{"formula": "reaction Ru(EtCp)(dmpd)* + H* → Ru(dmpd)* + EtCpH* on Ru(0001) precovered with 10.1 H per nm²", "case": "1.59 nm² cell, EtCpH: 1-ethylcyclopentadiene, dmpd: 2,4-dimethylpentadienyl", "xc": "harmonic transition-state theory on RPBE//rev-vdW-DF2", "remark": "the search may have missed a lower arrangement of the layer; only an estimate, as no saddle converged; may be too fast, as any rise to the separated fragments isn't counted", "log10 of the site-normalized forward rate constant in s⁻¹ at unit coverages, 200 °C": -7.7, "log10 of the site-normalized forward rate constant in s⁻¹ at unit coverages, 300 °C": -4.0, "log10 of the site-normalized forward rate constant in s⁻¹ at unit coverages, 400 °C": -1.4}
{"formula": "the reaction CH2C(O)CHC* + O* → CHC(O)CHC* + OH* on Mo(110)", "xc": "harmonic transition-state theory on RPBE//rev-vdW-DF2", "log10 of the site-normalized forward rate constant in s⁻¹ at unit coverages, 200 °C": -4.0, "log10 of the site-normalized forward rate constant in s⁻¹ at unit coverages, 300 °C": -1.0, "log10 of the site-normalized forward rate constant in s⁻¹ at unit coverages, 400 °C": 1.0, "log10 of the site-normalized backward rate constant in s⁻¹ at unit coverages, 300 °C": 9.1}
{"formula": "reaction Rh(C2H4)2(Cp)* + H* → Rh(C2H4)2* + CpH* on Rh(111)", "xc": "harmonic transition-state theory on r2SCAN+rVV10//rev-vdW-DF2", "remark": "the same calculation in rev-vdW-DF2 missed its lab check on barriers; only an estimate, as no saddle converged; the slab's lower magnetic state isn't used", "log10 of the site-normalized forward rate constant in s⁻¹ at unit coverages, 200 °C": 2.8, "log10 of the site-normalized forward rate constant in s⁻¹ at unit coverages, 300 °C": 4.6, "log10 of the site-normalized forward rate constant in s⁻¹ at unit coverages, 400 °C": 5.9, "log10 of the site-normalized backward rate constant in s⁻¹ at unit coverages, 300 °C": -6.8}